Relaxed structures from a DFT study of a free-standing (100) film of 6 cation layers cut from polar orthorhombic (Pca21) HfO2; polar axis c, with 1 × (3 O replaced by 2 N) on each face per 25 Å² cell

They can include metastable forms, forms that only their symmetry keeps from distorting, and reference structures, such as a clean host or a free molecule. Many lattices were held, and may come from another functional. Learned potentials proposed many of the starting structures, and made any amorphous part.

A film (12 Hf, 4 N and 18 O atoms), relaxed in r2SCAN+rVV10:
34
Lattice="5.0147 0 0 0 5.0381 0 0 0 29.1" pbc="T T F"
O 2.5 0.047 7.024
O 0.008 2.608 7.624
Hf 3.684 1.206 8.167
Hf 1.373 3.958 8.218
N 2.561 2.567 9.303
N 0.013 0.105 9.379
O 2.537 0.078 9.541
Hf 3.674 3.8 10.57
Hf 1.352 1.171 10.734
O 0.353 2.908 11.229
O 2.62 4.919 11.959
O 2.674 2.398 12.065
O 0.191 0.358 12.386
Hf 1.281 3.635 13.05
Hf 3.598 1.11 13.431
O 4.609 2.927 13.944
O 2.211 4.891 14.472
O 2.211 2.372 14.628
O 4.609 0.408 15.155
Hf 3.599 3.629 15.669
Hf 1.281 1.116 16.051
O 0.191 2.877 16.715
O 2.675 4.918 17.035
O 2.62 2.401 17.141
O 0.354 0.389 17.871
Hf 1.353 3.691 18.366
Hf 3.677 1.283 18.53
O 2.54 2.599 19.559
N 0.015 2.624 19.721
N 2.564 0.05 19.797
Hf 1.377 1.44 20.882
Hf 3.688 3.726 20.932
O 0.013 0.09 21.476
O 2.505 2.566 22.076

A film (12 Hf, 4 N and 18 O atoms), relaxed in r2SCAN+rVV10:
34
Lattice="5.0147 0 0 0 5.0381 0 0 0 29.1" pbc="T T F"
O 2.526 0.059 7.002
O 0.035 2.621 7.6
Hf 3.711 1.218 8.144
Hf 1.399 3.971 8.195
N 2.587 2.579 9.276
N 0.039 0.118 9.356
O 2.564 0.09 9.522
Hf 3.7 3.807 10.545
Hf 1.375 1.181 10.713
O 0.385 2.925 11.202
O 2.648 4.926 11.942
O 2.707 2.406 12.03
O 0.222 0.377 12.37
Hf 1.313 3.642 13.024
Hf 3.617 1.117 13.408
O 4.626 2.947 13.907
O 2.235 4.894 14.469
O 2.223 2.377 14.576
O 4.621 0.442 15.144
Hf 3.64 3.624 15.625
Hf 1.301 1.133 16.037
O 0.273 2.949 16.663
O 2.717 4.897 17.047
O 2.712 2.364 17.053
O 0.423 0.49 17.893
Hf 1.46 3.697 18.318
Hf 3.632 1.194 18.526
N 2.595 2.563 19.524
O 0.055 2.752 19.711
N 2.447 0.011 19.792
Hf 1.386 1.507 20.812
Hf 3.58 3.73 20.89
O 4.834 0.284 21.185
O 2.369 2.679 22.098
